DFT results

compound, symmetry, case, functional, remark, substitution energy [eV]
GeSb2Te4, "R3m, rhombohedral", "Ag-for-Sb substitution (site 2 of 2), 1 out of 8", LDA, doubtful: it includes the strain energy of another functional's geometry, 0.75
AgC4NH3I, "P-1, triclinic", "Ga-for-C substitution (site 3 of 4), 1 out of 16", SCAN+rVV10, doubtful: it includes the strain energy of another functional's geometry, 2.33
Zr2RhPt3Si4, "P-4m2, tetragonal", "Sc-for-Zr substitution, 1 out of 8", r²SCAN+SOC, doubtful: it includes the strain energy of another functional's geometry, -0.26
Nb6WIr, "Amm2, orthorhombic", "vanadium-for-Nb substitution (site 1 of 4), 1 out of 24", PET-OMat-S (machine-learned potential), -, 0.16
lonsdaleite Si, -, "Cd substitutional, 1 out of 48", r²SCAN+rVV10, -, 2.41
Ba2NiTe4O10Cl2, "P-1, triclinic", "N-for-O substitution (site 5 of 5), 1 out of 20", r²SCAN+rVV10, -, 4.21
BaLa2ZnO5, "I4/mcm, tetragonal", "Ga-for-Zn substitution, 1 out of 4", HSE, doubtful: it includes the strain energy of another functional's geometry, 1.44
ZrTa3Nb4, "P4/mmm, tetragonal", "Hf-for-Zr substitution, 1 out of 4", MACE-MPA-0 (machine-learned potential), -, -0.05
HfAuIn, "F-43m, cubic", "Cd-for-Au substitution, 1 out of 16", r²SCAN+D3(BJ)-ATM, doubtful, 2.35
Ca4O3F2, C2/m, "Cl substituting for O (6-fold site), 1 in 9", MACE-MPA-0 (machine-learned potential), -, 2.31
ZrPtSe2Te2, "P3m1, trigonal", "As-for-Se substitution (next to 3 Zr), 1 out of 8", rVV10, -, 1.17
Nb6WPd, "I4/mmm, tetragonal", "Mo-for-Nb substitution (next to 12 Nb, 1 Pd and 1 W), 1 out of 24", r²SCAN+SOC, doubtful: it includes the strain energy of another functional's geometry, -0.05